Simulation summary

tetragonal AuAgTiHf [P4mm] by DFT-r2SCAN → density of states at the Fermi level 0.55 per eV per atom
AlTa3(PO4)6 [R3] by DFT-r2SCAN → average volume per atom 13.8 Å^3/atom
monoclinic RuFeO4 [P21/c] by DFT-HSE06 → calculated band gap Eg 1.34 eV
monoclinic Hf4Sc2C3S3 [C2/c] by DFT-r2SCAN → number of electrons in occupied 3d states per Sc atom 1.8, mean energy of the filled scandium 3d states measured from the Fermi level -3.25 eV, number of electrons in occupied 5d states per Hf atom 2.9, number of electrons in occupied 2p states per C atom 3.4, mean energy of the filled carbon 2p states measured from the Fermi level -3.27 eV, number of electrons in occupied 3p states per S atom 4.7
rhombohedral UIn2NaI6 [R3] by r²SCAN+U → number of electrons in occupied 5s states per In atom 2.0, centre of gravity of the occupied In 5s states with respect to the top of the valence band -3.23 eV, number of electrons in occupied 5p states per In atom 0.9, number of electrons in occupied 6d states per U atom 1.8, number of electrons in occupied 5f states per U atom 3.2, centre of gravity of the occupied U 5f states with respect to the top of the valence band -0.17 eV
monoclinic Rb3CmBr6 [P21/c] by r²SCAN+rVV10 → enthalpy of formation -2.03 eV per atom
triclinic AgAs15 [P-1] by r²SCAN+rVV10 → electric field gradient Vzz at Ag -8.80 ×10²¹ V/m², Ag-site field-gradient asymmetry parameter 0.45
cubic Zn7Ru [Fm-3m] by DFT-r2SCAN → optical reflectivity R at 450 nm 59 %, optical reflectivity R at 550 nm 64 %, optical reflectivity R at 633 nm 55 %, optical reflectivity R at 650 nm 53 %
monoclinic PbLiRbBr4 [P21/m] by r²SCAN+rVV10 → avg. Bader charge (Rb) 0.86 e, avg. Bader charge (Li) 0.88 e, avg. Bader charge (Pb) 1.23 e, avg. Bader charge (Br) -0.74 e
monoclinic C18H16BrNO4 [P21] by r²SCAN+rVV10 → enthalpy of formation -0.20 eV per atom
C18H10Cl2N2O2 [P-1] by r²SCAN+rVV10 → energy spacing of the two uppermost valence bands 1.37 eV
orthorhombic AuPdNi [Cmcm] by DFT-r2SCAN → magnetic moment at the Ni site 0.89 Bohr magnetons, magnetic moment at the Pd site 0.17 Bohr magnetons
tetragonal Rh4MoZr5 [P4/mmm] by DFT-r2SCAN → unscreened Drude ħω_p 4.55 eV, lowest unscreened intraband plasma energy over electric-field directions 3.02 eV, first (lowest) plasmon energy 11.68 eV, negative of the ratio of the real to the imaginary part of the permittivity at 633 nm 0.17, solar absorptivity of the opaque material 40 %, luminous transmittance T_lum for a 10 nm thin film 27 %
RbTlGeOSe2 [C2/m] by r²SCAN+rVV10 → electron DOS effective mass 2.1 m0, conduction band effective density of states Nc at 300 K 7.4e+19 per cm³, energy distance from the lowest conduction band to the next 0.60 eV, mh 0.70 m0, effective hole mass for density of states calculations 4.0 m0, effective valence band density of states (300 K) 2e+20 per cm³
orthorhombic Ni4Zr3Ge2Si2 [Immm] by DFT-r2SCAN → real permittivity ε′ at 633 nm 8.9, dielectric loss factor ε″ at 633 nm wavelength 19
tetragonal Y4La [I4/m] by DFT-r2SCAN → imaginary dielectric function ε2 (interband only) at 3 eV 9.7, imaginary dielectric function ε2 (interband only) at 5 eV 2.9